First-principles data

Crystal; System; Method; Remark; Result
gas-phase dissociative electron attachment e⁻ + GaH(NMe2) → Ga(NMe2) + H⁻; -; r2SCAN-D4//ωB97X-D3(BJ); not checked against measurements; E_th (thermochemical, 0 K) 0.77 eV
the reaction Ti(N(CH3)2)Cl2* → Ti(N(CH3)2)Cl* + Cl* on Al-terminated γ-TiAl(110); -; optB88-vdW//rev-vdW-DF2; this method puts whole depositions too far uphill; reaction energy with each species adsorbed separately 0.45 eV
bare Ru(0001); "reaction Hf(OtBu)4 → C16H35HfO4* + H* (by C-H scission; Hf(OtBu)4 = tetrakis(tert-butoxo)hafnium) at a full inhibitor layer of aniline (bound by aniline → C6H6N* + ½ H2; 1.9 per nm²), 1.57 nm² cell"; r2SCAN+rVV10; -; "length of the reacting C–H bond in the transition-state structure 1.62 Å; length of the reacting H–Ru bond in the transition-state structure 1.70 Å; length of the reacting C–Ru bond in the transition-state structure 2.29 Å"
amorphous SiOₓ with x = 1.5 (modelled as Si44O66); reaction Si-Si + NH3 → Si-NH2 + H-Si of one molecule with one Si-Si bond, mean over 3 typical bonds; PBE0-D3(BJ) on r2SCAN+rVV10 geometries; "barely checked against measurements; the glass is a bond-switching model; probably about 0.2 eV too low, to judge by coupled cluster on molecules; many such bonds gave no path; at some sites it includes the molecule's move from another atom, where it may react more easily"; activation barrier ΔE‡ referenced to the molecule's most stable precursor state at the bond 3.14 eV